Simulation summary

- orthoferrite FeYbO3 (Pnma, no. 62): r²SCAN+U magnitude of ms(Yb) with SOC 0.85 μB, magnitude of ms(Fe) with SOC 3.92 μB